First-principles data

formula  system  theory  remark  log10 of the permeability in mol/(m s Pa) (dilute gas, 200 °C, median over 5 cells)  log10 of the permeability in mol/(m s Pa) (dilute gas, 400 °C, median over 5 cells)  log10 of the permeability in mol/(m s Pa) (dilute gas, 900 °C, median over 5 cells)
amorphous SiO2 network  one Cl2 molecule  transition-state theory on rev-vdW-DF2 on r2SCAN+rVV10 geometries  not checked against measurements; a learned potential made the glass; uncertain by an order of magnitude or more; a real film may be far more permeable  -31.5  -26.9  -22.1